At the r²SCAN+rVV10 level, TaMoN(001) [P4/nmm] on top of scandium(III) selenide (001) [Fddd] (remark: this method failed a lab check: work of separation) shows a work of separation of 0.814 J/m².
At the r²SCAN+rVV10 level, Im-3m Na(100) on P63/mmc Hf(10-11) shows a work of separation of 1.26 J/m², a shortest distance across of 3.21 Å and a contact potential of -1.34 eV.
At the r²SCAN+rVV10 with HSE06 band edges level, ruthenium diboride (110) [Pmmn]/zinc thiogallate (100) [I-4] (remark: this method failed a lab check: a barrier's change between two metals on one substrate) shows an electron barrier of 1.51 eV and a hole barrier of 2.06 eV.
According to r²SCAN+rVV10 with HSE06 band edges, a scandium oxide (100) [Ia-3]/hafnium oxide (100) [Pca2<sub>1</sub>] stack, fit 2 has a valence offset (film less substrate) of 0.453 eV and a conduction offset (film less substrate) of 0.0979 eV.
At the r²SCAN+rVV10 level, LaCu<sub>2</sub>(0001) [P6/mmm] on top of Zr<sub>2</sub>N<sub>2</sub>S(0001) [P6<sub>3</sub>/mmc] (remark: this method failed a lab check: work of separation) shows a work of separation of 1.58 J/m².
According to r²SCAN+rVV10, scandium trialuminide (111) bonded to tantalum hemicarbide (01−11) has a work of separation of 3.11 J/m², a work of adhesion (at most twice the metal's surface energy) of 3.00 J/m², a contact angle of 0 degrees and a spacing of 2.22 Å.
At the r²SCAN+rVV10 level, barium telluride (100) [Fm-3m] on top of barium hexafluorosilicate (10-10) [R-3m] shows a work of separation of 0.388 J/m², a shortest distance across of 2.64 Å and an interface dipole of -0.161 eV.
At the r²SCAN+rVV10 with HSE06 band edges level, palladium diantimonide (100) [Pa-3]/cobalt(II) fluoride (110) [P4<sub>2</sub>/mnm] (remark: this method failed a lab check: a barrier's change between two metals on one substrate) shows an electron barrier of 2.97 eV and a hole barrier of 2.00 eV.
According to a learned potential, on a structure that it relaxed and DFT didn't, double perovskite calcium orthotellurate (partner: Ag(111), face: (0 0 1)) has a work of adhesion to Ag(111) by a learned potential, on a structure that it relaxed and DFT didn't of 0.56 J/m², a wetting ratio with Ag(111) by a learned potential, on a structure that it relaxed and DFT didn't of 0.23 and an energy of the interface with Ag(111) by a learned potential, on a structure that it relaxed and DFT didn't of 2.27 J/m².
According to r²SCAN+rVV10, AuZn(111) [Pm-3m] on top of nickel antimonide (10-10) [P6<sub>3</sub>/mmc], fit 3 has a work of separation of 1.72 J/m², a shortest distance across of 2.35 Å and a contact potential of -0.322 eV.
According to r²SCAN+rVV10, BaAg<sub>2</sub>(121) [Imma] on top of cobalt monosilicide (100) [P2<sub>1</sub>3] has a work of separation of 1.98 J/m², a shortest distance across of 2.50 Å and a contact potential of -1.96 eV.
At the HSE06 with r²SCAN's spin-orbit shift level, Mo0.75W0.25Se2 on PtSeS shows a computed lower sheet's gap of 2.11 eV and a computed upper sheet's gap of 1.78 eV.
At the r²SCAN+rVV10 level, P63/mmc NiAs(10-10) on Fm-3m TiC(100) shows a work of separation of 1.70 J/m², a shortest distance across of 1.89 Å and a contact potential of 0.481 eV.
At the r²SCAN+rVV10 level, magnesium orthosilicate (100) [Pnma] on top of magnesium aluminate (111) [Fd-3m] shows a work of separation of 3.05 J/m², a shortest distance across of 1.86 Å and an interface dipole of -0.129 eV.
At the HSE06 with r²SCAN's spin-orbit shift level, an In2Se3-tet/MgPSe<sub>3</sub> van der Waals heterostructure shows a computed lower sheet's gap of 3.04 eV and a computed upper sheet's gap of 1.50 eV.
According to r2SCAN, strontium pyroniobate(110) [Fd-3m, no. 227] has a surface energy of 1.2 J/m².
According to r²SCAN+rVV10 with HSE06 band edges, Fm-3m RbCl(110) on I4/mmm Ba2PbO4(110), fit 2 has a valence offset (film less substrate) of -1.28 eV and a conduction offset (film less substrate) of 2.60 eV.
According to r²SCAN+rVV10 with HSE06 band edges, F-43m YPtSb(110) on Fm-3m NaF(100), fit 2 has a valence offset (film less substrate) of 6.83 eV and a conduction offset (film less substrate) of -1.36 eV.
At the r²SCAN+rVV10 level, Im-3m Na(110) on Pnma Ir3Si4(100) shows a work of separation of 1.47 J/m², a shortest distance across of 2.81 Å and a contact potential of -1.81 eV.
At the r²SCAN+rVV10 with HSE06 band edges level, a thorium oxytelluride (001) [P4/nmm]/cuprous oxide (110) [Pn-3m] stack shows a valence offset (film less substrate) of 0.00384 eV and a conduction offset (film less substrate) of -1.41 eV.
According to r²SCAN+rVV10 with HSE06 band edges, YZn(110) [Pm-3m]/CaO<sub>2</sub>H<sub>2</sub>(0001) [P-3m1] (remark: this method failed a lab check: a barrier's change between two metals on one substrate) has an electron barrier of 0.770 eV and a hole barrier of 5.37 eV.
At the r²SCAN+rVV10 with HSE06 band edges level, PdCu<sub>3</sub>(100) [Pm-3m]/strontium hydride (100) [Pnma] (remark: this method failed a lab check: a barrier's change between two metals on one substrate) shows an electron barrier of 1.67 eV and a hole barrier of 2.54 eV.
At the r2SCAN level, KBaHg<sub>6</sub> [P-6m2, no. 187] shows a net moment of 0.0 μB per atom.
According to r²SCAN+rVV10, calcium fluoride (110) [Fm-3m] on top of HgCdTe<sub>2</sub>(100) [P-4m2] [zincblende (110)], fit 3 has a work of separation of 0.245 J/m², a shortest distance across of 2.18 Å and an interface dipole of -1.62 eV.